Calculated properties

Calculations on a hydrogen interstitial defect complexed with hafnium replacing aluminum in AlN (charge -1, spin 1/2, about C1 symmetry, nucleus: N with 4 Al at 1.86 to 1.91 Å, 3.62 Å from the atom with the most spin) with HSE06 yield an isotropic part of the nitrogen-14 hyperfine tensor of 26.2 MHz, an axial part b of the ¹⁴N hyperfine interaction (A∥ = a$_{iso}$ + 2b) of 1.77 MHz, a C$_{Q}$(¹⁴N) of -0.22 MHz, an electric field gradient asymmetry parameter of 0.61, a spin density integrated over the atom's Voronoi cell of 0.050 electrons and a s-orbital spin population in the atom's PAW sphere of 0.008 electrons.